First-principles data

At the SevenNet-0 (machine-learned potential) level, Ni₃In₂Bi in P6̄m2 shows a bulk modulus of 109 GPa.

According to MACE-MPA-0 (machine-learned potential), MnFePtGa in F4̄3m has a bulk modulus of 165 GPa.

At the PET-OMat-S (machine-learned potential) level, ordered Cd₀.₂₅Hg₀.₂₅Zn₀.₅Te in Cm shows a bulk modulus of 37 GPa.

According to GGA-PBEsol, CdMn₂ZrO₆ in R3 has a bulk modulus of 160 GPa.

According to PET-OMAD-S (machine-learned potential), ScCuSe₂ in C2/m has a bulk modulus of 60 GPa.

According to GGA-PBEsol, Hf₃Zr₃As₃P₂N in Cm has a bulk modulus of 151 GPa.

At the PET-MAD-S 1.6+D3(BJ) (machine-learned potential) level, GaAsS4 in I-4 shows a bulk modulus of 26 GPa.

At the DFT-LDA level, CsRbPtH2 in R3m shows a bulk modulus of 17 GPa.

According to GGA-PBEsol, CdZn3Te2Se2 in Pmm2 has a bulk modulus of 54 GPa.

According to r²SCAN, Ga3P2As in Pmn21 has a bulk modulus of 83 GPa.

At the PET-OMat-S (machine-learned potential) level, CuAg in Pmmn shows a bulk modulus of 109 GPa.

At the r²SCAN level, Fe₂RuGa₃ in P4/mmm (remark: doubtful: it relaxed to a cell whose proportions differ from the given one's by over 8%) shows a bulk modulus of 156 GPa.

According to PET-MAD-S 1.6 (machine-learned potential), Sr₂AuZn in Amm2 has a bulk modulus of 34 GPa.

According to DFT-LDA, V₃PdN in Pm3̄m has a bulk modulus of 266 GPa.

According to PET-OMAD-S (machine-learned potential), ordered AlP₀.₅As₀.₂₅Sb₀.₂₅ in P4̄2m has a bulk modulus of 69 GPa.

At the r²SCAN level, BaSrSc2Te6 in Cm shows a bulk modulus of 27 GPa.

At the rVV10 level, NbBSe in R3̄m shows a bulk modulus of 76 GPa.

At the PET-OMat-S (machine-learned potential) level, ErCoCu in Imma shows a bulk modulus of 108 GPa.

According to PET-OMat-S (machine-learned potential), ZrNbSi₂As₂ in P4mm has a bulk modulus of 130 GPa.

At the GGA-PBEsol level, Sc₃RhAl₃Sn₂ in P6̄2m shows a bulk modulus of 95 GPa.

According to PET-OMAD-S (machine-learned potential), RbLiCaTe2 in I-4m2 has a bulk modulus of 14 GPa.

According to PET-OMAD-S (machine-learned potential), Mg2PtAg in Fm-3m has a bulk modulus of 93 GPa.

According to GGA-PBEsol, Ta2MoPd in Fm-3m has a bulk modulus of 235 GPa.

According to PET-MAD-S 1.6 (machine-learned potential), HfTaMo₄ in Cmmm has a bulk modulus of 176 GPa.

According to MACE-MPA-0 (machine-learned potential), cubic perovskite SnHfO₃ has a bulk modulus of 165 GPa.

At the PET-OMat-S (machine-learned potential) level, ScAl2N3 in I-4m2 shows a bulk modulus of 168 GPa.

At the GGA-PBEsol level, Na₂LiLu₃S₆ in C2/m shows a bulk modulus of 52 GPa.

At the PET-MAD-S 1.6 (machine-learned potential) level, Ti₂MoC₂Si in P3m1 shows a bulk modulus of 185 GPa.

According to PET-OMAD-S (machine-learned potential), W3MoAl2C2 in P3m1 has a bulk modulus of 171 GPa.

According to PET-OMAD-S (machine-learned potential), NaAlS₂ in R3̄m has a bulk modulus of 60 GPa.

At the r²SCAN level, α-ZrSi in Pnma shows a bulk modulus of 149 GPa.

At the HSE level, TaNb2 in Fd-3m shows a bulk modulus of 197 GPa.